First-principles data

crystal, case, method, remark, host-core-aligned shift of the valence band maximum (VBM) with doping [eV], unfolded weight at the valence band edge Ev [%], C character of the VBM [%], valence band edge spin splitting (minority minus majority) [eV], doping-induced conduction band edge shift (aligned at the host cores) [eV], retained spectral weight at the conduction band minimum (CBM) [%]
bulk AlAs (F-43m) in which C substitutes for 6.25% of the Al (N_C = 1.4×10²¹ cm⁻³), "periodic charge-neutral doping, pristine r2SCAN lattice constants, SOC not included", LAK on r2SCAN geometries, not checked against measurements, 0.047, 95, 1.2, 0.032, -0.038, 90